DFT results

| Formula | Symmetry | observed | Method | Calculated band gap [eV] |
|---|---|---|---|---|
| TaLaO4 | Pbca, #61 | - | HSEsol | 4.05 |
| Cd2Sn2As3P | C2 | - | HSE06 hybrid DFT | 0.51 |
| Zn2CdTe2Se | Cc, #9 | - | HSE06+D3 | 1.97 |
| AlF3 | C2/m, #12 | AlF3 (R-3c): band gap = 11.0 eV (approximate value) | r2SCAN meta-GGA | 9.23 |
| Heusler SnHfNi2 | - | band gap = 0 eV (Heusler, a metal, no gap) | HSE06 hybrid DFT | 0.00 |
| NiGe2 | Cmce, #64 | - | revTPSS | 0.00 |
| ordered Sn0.25Ge0.5Si0.25 | I-42d, #122 | - | DD-r²SCANH with spin-orbit coupling | 0.82 |
| ScZr2Sn | Cmcm | - | r2SCAN meta-GGA | 0.00 |